Calculated properties

- Sc3SbN2 (space group P63/mmc): DFT (r2SCAN) average Sc Bader charge 1.68 e, average Sb Bader charge -1.08 e, average N Bader charge -1.98 e
- WLa$_{2}$C$_{2}$ (space group P4$_{2}$/mnm): DFT (r2SCAN) (remark: metallic, and in good metals electrons carry most of the heat) B/G 1.93, longitudinal elastic wave velocity (v$_{l}$) 4.82 km s⁻¹, transverse sound velocity 2.67 km s⁻¹, average speed of sound 2.97 km s⁻¹, T$_{D}$ 337 K, lower limit of lattice thermal conductivity 0.82 W m⁻¹ K⁻¹
- C11H11Cl2N3O3 (space group P-1): r²SCAN+rVV10 nearest-neighbour bond length d(H–N) 1.03 Å, nearest-neighbour bond length d(C–H) 1.08 Å, nearest-neighbour bond length d(C–O) 1.22 Å, nearest-neighbour bond length d(C–N) 1.33 Å, shortest C–C distance 1.38 Å, nearest-neighbour bond length d(C–Cl) 1.72 Å
- HgAg$_{2}$TlF$_{8}$ (space group F222): DFT (r2SCAN) energy offset ΔE to the next same-spin valence band 0.01 eV